First-principles data

MnCrB2 [Amm2, #38] | DFT-r2SCAN | bulk modulus 258 GPa
Sc3SeS2 [Immm, #71] | DFT-PBEsol | bulk modulus 103 GPa